Simulation summary

Zr2Co3Ni3 (Pmmm) / PBEsol / density of states within about 0.4 eV of the Fermi level 0.916 states/eV per atom / spin polarisation near the Fermi level -46.91 % / largest spin moment on one atom 0.827 μB
Al3AsGaN3 (P3m1), point defect V_As (q = 0), supercell size: 32 atoms / r²SCAN+SOC / density of states within about 0.4 eV of the Fermi level 0.132 states/eV per atom
AlBaCaCu (R3m) / OFR2 / density of states within about 0.4 eV of the Fermi level 0.900 states/eV per atom
Ba2IrMgO6 (Fm-3m), point defect Li_Mg, 1 out of 4 / r2SCAN (remark: not the ground state) / density of states within about 0.4 eV of the Fermi level 0.367 states/eV per atom / spin polarisation near the Fermi level 40.22 % / largest spin moment on one atom 1.348 μB
Ag3Al4Ba2Zn (P-4m2), point defect V_Al (q = 0) (site 2 of 3), supercell size: 40 atoms / r2SCAN (remark: doubtful: the average over energy may be far from the value at the Fermi level itself, and can even change the other way) / density of states within about 0.4 eV of the Fermi level 0.566 states/eV per atom
Co4Ge2Hf3Si2 (C2/m) / HSE06 / density of states within about 0.4 eV of the Fermi level 0.348 states/eV per atom
Br2IV (Cmcm), point defect Vac_Br (q = 0), supercell size: 32 atoms / LDA / density of states within about 0.4 eV of the Fermi level 0.705 states/eV per atom / spin polarisation near the Fermi level 78.89 % / net spin moment of the cell 16.3 μB / largest spin moment on one atom 2.127 μB
1T-SiTe2 (P-3m1), Se substituting for Si, 25% Se / HISS / density of states within about 0.4 eV of the Fermi level 0.230 states/eV per atom
CaTl3 (Pm-3m) / HSE06 / density of states within about 0.4 eV of the Fermi level 0.453 states/eV per atom
SeSi3Te3Y8 (R-3m), point defect V_Y (q = 0) (6-fold site), supercell size: 30 atoms / HSE06 / density of states within about 0.4 eV of the Fermi level 0.321 states/eV per atom
AgMn2Pd9 (P4/mmm) / PBEsol / density of states within about 0.4 eV of the Fermi level 0.981 states/eV per atom / spin polarisation near the Fermi level 5.28 % / largest spin moment on one atom 3.936 μB
TaPt3Se8 (P-3m1) / HSEsol / density of states within about 0.4 eV of the Fermi level 0.161 states/eV per atom